At the PET-OMat-S (machine-learned potential) level, CoNi3Cu2 [P4mm] shows a lowest zone-center optical phonon frequency (negative if imaginary) of 97.13 cm-1. At the SevenNet-0 (machine-learned potential) level, Zr4NiZn3 [P4/mmm] shows a lowest zone-center optical phonon frequency (negative if imaginary) of 53.23 cm-1. At the MACE-MPA-0 (machine-learned potential) level, LaPtGa2 [Cmcm] shows a lowest zone-center optical phonon frequency (negative if imaginary) of 56.68 cm-1. According to MACE-MPA-0 (machine-learned potential), ZrCoNiZn [F-43m] has a lowest zone-center optical phonon frequency (negative if imaginary) of 164.9 cm-1. At the PET-OMat-S (machine-learned potential) level, Pt8PdAl2 [C2/m] shows a lowest zone-center optical phonon frequency (negative if imaginary) of 62.88 cm-1. At the PET-OMat-S (machine-learned potential) level, AgCuIn2Te4 [I-42m] shows a lowest zone-center optical phonon frequency (negative if imaginary) of 36.31 cm-1. At the SevenNet-l3i5 (machine-learned potential) level, Y5Bi4Se [I4/m] shows a lowest zone-center optical phonon frequency (negative if imaginary) of 32.16 cm-1. According to DFT-PBEsol, CaMg5Ga2 [Immm] has a lowest zone-center optical phonon frequency (negative if imaginary) of 92.50 cm-1. According to DFT-PBEsol, Zr2Ni2Sb [P4/mbm] has a lowest zone-center optical phonon frequency (negative if imaginary) of 96.15 cm-1. At the MACE-MPA-0 (machine-learned potential) level, PtNi2Cu3 [Cm] shows a lowest zone-center optical phonon frequency (negative if imaginary) of 97.15 cm-1. According to DFT (LDA), Mo2RhNi [I4/mmm] has a lowest zone-center optical phonon frequency (negative if imaginary) of 153.5 cm-1. According to DFT-PBEsol, V11Mo [Immm] has a lowest zone-center optical phonon frequency (negative if imaginary) of 145.3 cm-1.